Computed values

Compound & Symmetry & Case & Functional & Magnetic moment [μB per atom] & observed \\
\hline
In1 Mn1 O2 & Pna2$_{1}$ & - & r2SCAN & 0.00 & - \\
Ca1 Co10 Zr1 & P6/mmm & - & PBE & 1.23 & - \\
Fe & I4/mmm & +3.38% shear strain between [110] and [001] & PBE & 0.00 & Fe (bct, I4/mmm): saturation moment per atom 2.2 μB (40 K, 0.8 nm film on MgO(001), Au capped, polarised neutron reflection) \\
Li4MnCo3O8 & R-3m & -3% biaxial strain in the (0001) plane & optB88-vdW & 0.12 & - \\